| compound | case | method | remark | ¹¹⁵In quadrupolar coupling constant C_Q [MHz] |
|---|---|---|---|---|
| amorphous InGaZnO4 with a low mass density of 5.24 g cm⁻³ | In atom (bonded to 5 O; 3.29 Å from the defect) at an O vacancy (charge +2; the missing O was bonded to 1 In, 1 Ga and 1 Zn; nearest metals In at 2.2 Å, Zn at 2.7 Å, Ga at 2.8 Å, Zn at 3.0 Å and Zn at 3.2 Å) | LAK on r²SCAN geometries | such values missed their lab check, which had only other elements; a learned potential made the glass | -186 |